triclinic CuZn(OH)4 in P1, No. 1 | r2SCAN+rVV10 | largest atomic moment: 0.69 μB | magnetisation: 0.00 T | lead of parallel spins over the best other order: -3 meV per magnetic atom
trigonal AuSbTe in P-3m1, No. 164 | r2SCAN+rVV10 | magnetic moment: 0.00 μB per atom